Computed values

CoPt [Pmma]; DFT (r2SCAN); calculated density: 15.79 g/cm³; formation energy with respect to competing phases: 6 meV/atom; cohesion energy: 5.34 eV per atom; Fermi-level density of states: 0.66 per eV per atom; vs experiment: CoPt (P4/mmm): density = 15.5 g/cm³ (equiatomic permanent-magnet alloy)
BaAg2SnS4 [I222]; r2SCAN+rVV10; calculated density: 5.04 g/cm³; formation energy with respect to competing phases: -31 meV/atom; cohesion energy: 3.97 eV per atom; vs experiment: density = 5.022 g/cm³ (orthorhombic, X-ray density)
CrSi2-type Al2W, no spin; DFT (r2SCAN); calculated density: 8.67 g/cm³; cohesion energy: 5.07 eV per atom; Fermi-level density of states: 0.726 per eV per atom
Mg4N4OSr3 [P2/m]; DFT (r2SCAN); calculated density: 4.05 g/cm³; formation energy with respect to competing phases: 35 meV/atom; cohesion energy: 4.04 eV per atom
GePa3 [I-42m]; DFT (r2SCAN); calculated density: 13.52 g/cm³; formation energy with respect to competing phases: 124 meV/atom; cohesion energy: 5.90 eV per atom; Fermi-level density of states: 1.69 per eV per atom
Magnéli phase O5V3 [P2/c]; r2SCAN+U; calculated density: 4.69 g/cm³; formation energy with respect to competing phases: -12 meV/atom; vs experiment: density = 4.73 g/cm³
TiNbO4 [P21]; DFT (r2SCAN); calculated density: 5.50 g/cm³; formation energy with respect to competing phases: 30 meV/atom; cohesion energy: 6.76 eV per atom; Fermi-level density of states: 0.24 per eV per atom
ordered Hf0.5Zr0.375Ti0.125O2 [P1]; DFT (r2SCAN); calculated density: 8.04 g/cm³; cohesion energy: 7.54 eV per atom
MgAl4SiAs6 [P-421m]; DFT (r2SCAN); calculated density: 3.67 g/cm³; formation energy with respect to competing phases: 12 meV/atom; cohesion energy: 3.71 eV per atom
Ta8N9 [P63/mcm]; DFT (r2SCAN); calculated density: 14.10 g/cm³; formation energy with respect to competing phases: 8 meV/atom; cohesion energy: 7.61 eV per atom; Fermi-level density of states: 0.20 per eV per atom
Ge4Na4Pd3 [P4/mnc]; r2SCAN+rVV10; calculated density: 5.52 g/cm³; formation energy with respect to competing phases: 222 meV/atom; cohesion energy: 3.22 eV per atom; Fermi-level density of states: 0.31 per eV per atom
BNZr2 [R-3m]; DFT (r2SCAN); calculated density: 6.62 g/cm³; formation energy with respect to competing phases: 52 meV/atom; cohesion energy: 6.94 eV per atom; Fermi-level density of states: 0.29 per eV per atom
Be13Th [Fm-3c]; DFT (r2SCAN); calculated density: 4.18 g/cm³; formation energy with respect to competing phases: -118 meV/atom; cohesion energy: 4.12 eV per atom; Fermi-level density of states: 0.17 per eV per atom; vs experiment: density = 4.1 g/cm³
CsCuSnSe3 [Cmcm]; r2SCAN+rVV10; calculated density: 5.56 g/cm³; formation energy with respect to competing phases: 62 meV/atom; cohesion energy: 3.42 eV per atom; Fermi-level density of states: 0.36 per eV per atom
Ba2NaS4SiSr2 [P-4]; DFT (r2SCAN); calculated density: 3.56 g/cm³; formation energy with respect to competing phases: 46 meV/atom; cohesion energy: 4.45 eV per atom
F6KV [Ia-3]; DFT (r2SCAN); calculated density: 2.77 g/cm³; formation energy with respect to competing phases: 10 meV/atom; cohesion energy: 4.41 eV per atom
TaNi2SbTe2 [P21/m]; r2SCAN+rVV10; calculated density: 8.39 g/cm³; formation energy with respect to competing phases: 105 meV/atom; cohesion energy: 4.59 eV per atom; Fermi-level density of states: 0.69 per eV per atom
AcHf2N4Nb [R-3m]; DFT (r2SCAN); calculated density: 11.61 g/cm³; formation energy with respect to competing phases: 128 meV/atom; cohesion energy: 6.75 eV per atom; Fermi-level density of states: 0.31 per eV per atom
Ca3Ga2N4 [I41/acd]; DFT (r2SCAN); calculated density: 4.23 g/cm³; formation energy with respect to competing phases: 16 meV/atom; cohesion energy: 4.36 eV per atom; vs experiment: Ca3Ga2N4 (α, C2/c): density = 4.211 g/cm³ (monoclinic, X-ray density)
LaCu7In6O14 [R-3]; hybrid DFT (HSE06); calculated density: 6.22 g/cm³; formation energy with respect to competing phases: 26 meV/atom
CoY3 [Pnma]; DFT (r2SCAN); calculated density: 5.12 g/cm³; formation energy with respect to competing phases: 28 meV/atom; cohesion energy: 4.30 eV per atom; Fermi-level density of states: 0.98 per eV per atom
AlHg2LiO4 [Pma2]; DFT (r2SCAN); calculated density: 7.30 g/cm³; formation energy with respect to competing phases: 95 meV/atom; cohesion energy: 3.76 eV per atom
BaCuGe [P63/mmc]; DFT (r2SCAN); calculated density: 5.83 g/cm³; formation energy with respect to competing phases: 70 meV/atom; cohesion energy: 3.68 eV per atom; Fermi-level density of states: 0.69 per eV per atom
BaO4Zn3 [P21/m]; r2SCAN+rVV10; calculated density: 5.40 g/cm³; formation energy with respect to competing phases: 84 meV/atom; cohesion energy: 4.24 eV per atom
Ni15Sb4Y [P4/m]; DFT (r2SCAN); calculated density: 9.43 g/cm³; formation energy with respect to competing phases: 115 meV/atom; cohesion energy: 4.31 eV per atom; Fermi-level density of states: 0.63 per eV per atom
Pt2W [P63/mmc]; DFT (r2SCAN); calculated density: 20.55 g/cm³; cohesion energy: 6.60 eV per atom; Fermi-level density of states: 1.111 per eV per atom
Hg3Tl [Cmcm]; DFT (r2SCAN); calculated density: 11.94 g/cm³; formation energy with respect to competing phases: 43 meV/atom; cohesion energy: 0.86 eV per atom; Fermi-level density of states: 0.36 per eV per atom
Sc6Cu3Ga [P4/nmm]; DFT (r2SCAN); calculated density: 4.62 g/cm³; formation energy with respect to competing phases: 46 meV/atom; cohesion energy: 4.15 eV per atom; Fermi-level density of states: 0.62 per eV per atom
CaK2O4Sn [Pbcm]; r2SCAN+rVV10; calculated density: 4.27 g/cm³; formation energy with respect to competing phases: -31 meV/atom; cohesion energy: 4.59 eV per atom
CV [P4/mmm]; DFT (r2SCAN); calculated density: 5.72 g/cm³; cohesion energy: 6.51 eV per atom; Fermi-level density of states: 0.581 per eV per atom; vs experiment: CV (Fm-3m): cohesive energy = 338 kcal/mol, or 7.33 eV per atom; CV (NaCl type, Fm-3m): density = 5.65 g/cm³
ordered Mg0.25Cd0.75S [P-43m]; r2SCAN+rVV10; calculated density: 4.18 g/cm³; formation energy with respect to competing phases: 17 meV/atom; cohesion energy: 3.25 eV per atom
Al16Hf16HgNi31 [I-43m]; DFT (r2SCAN); calculated density: 9.86 g/cm³; cohesion energy: 5.35 eV per atom; Fermi-level density of states: 0.687 per eV per atom